SevenNet-l3i5 (machine-learned potential) gives Ni2PdIn [P4/mmm] a bulk modulus B0 of 137 GPa.
PBEsol+SOC predicts that Ti6WO12 [R-3, no. 148] has a highest spin moment of any atom of 0.438 μB and a maximum absolute site-resolved orbital moment m_orb of 0.087 μB.
GGA-PBEsol gives BaLaAg2Sb2 [P-3m1, no. 164] an in-plane ρ0 × λ (⊥ c) of 21.75 10⁻¹⁶ Ω m², a ν (Hill average) of 0.280, an isotropic aggregate VP of 3.601 km s⁻¹, a vt (polycrystal) of 1.990 km s⁻¹ and a Debye temperature ΘD from the average sound velocity of 217.0 K.
PBEsol on HSE06 bands with spin–orbit coupling predicts that B1 SrTe has a 300 K electron mobility averaged over x, y and z of 64.26 cm² V⁻¹ s⁻¹ and a Tr(μh)/3 at T = 300 K of 45.33 cm² V⁻¹ s⁻¹.
rVV10 predicts that SiH3I [Pmn21] (remark: without LO-TO splitting) has a maximum zone-center phonon frequency (no LO-TO splitting) of 2191 cm⁻¹.
HSE predicts that Ba2Lu2O5 [P4/mmm, no. 123] has a computed direct band gap of 3.432 eV.
HSEsol gives ZrAl2 [P6/mmm, no. 191] (-3% uniaxial strain parallel to [1-100]) a min. optical phonon freq. at Γ (imag. as negative) of 145.3 cm⁻¹.
optB86b-vdW predicts that Ti2HfC [P63/mmc, no. 194] has a heat of formation of -0.5 eV atom⁻¹.
BEEF-vdW predicts that Ag4Cu [I4/mmm, no. 139] has a density of electronic states g(E) within roughly 0.2 eV on either side of the Fermi level of 0.289 states/eV per atom.
GGA-PBEsol gives RaPdBr6 [R-3m, no. 166] (remark: doubtful: the gap is so narrow that the bands may be crossed or inverted) a computed direct band gap of 0.021 eV.
BEEF-vdW gives NiPdZn2As2 [P-4m2, no. 115] (-1.5% uniaxial strain parallel to [100]) a computed bandgap of 0.0 eV.
GGA-PBEsol gives Y2Se3 [C2/m, no. 12] ((001) biaxial strain, ε = +1.5%) (remark: without LO-TO splitting) a maximum zone-center phonon frequency (no LO-TO splitting) of 217 cm⁻¹.